DFT results

| Crystal | Symmetry | System | Theory | Nearest-neighbor distance of Se at the dislocation core, charge state +1 [Å] | net atomic charge of Se at the dislocation core from Löwdin population analysis, charge state +1 [e] | Core-centre distance of the minimum-energy site, charge +1 [Å] | Excess Voronoi volume, in the undecorated dislocation core, of the lowest-energy site for defect charge +1 [%] |
|---|---|---|---|---|---|---|---|
| InP | No. 216 | substitutional Se on the P site at the P-core 30° Shockley partial, Burgers vector 1/6⟨112⟩, line along ⟨110⟩, glide plane (111), core structure: glide set, with its core atoms paired along the line, one defect per 16.7 Å of line | r2SCAN | 2.73 | -0.21 | 3.7 | 3.3 |